Computed values

Ta2Mo2CN3 in P3m1, neutral N vacancy (site 1 of 3), 32-atom cell, from the pure elements
functional: PET-MAD-S 1.6 (machine-learned potential)
formation energy E_f: 1.7 eV

ordered Mg0.5Cd0.5S0.5Se0.5 in Pmm2, #25, neutral cadmium vacancy defect (Vac_Cd), 32-atom cell, from the pure elements
functional: r2SCAN
formation energy E_f: 4.2 eV

CoNiSi4 in P4/mmm, neutral Co vacancy, 24-atom cell, from the pure elements
functional: PBEsol
formation energy E_f: 3.2 eV

Zr3Ge3N8 in R3, neutral N vacancy (next to 3 Ge), 28-atom cell, from the pure elements
functional: PBE
formation energy E_f: 1.8 eV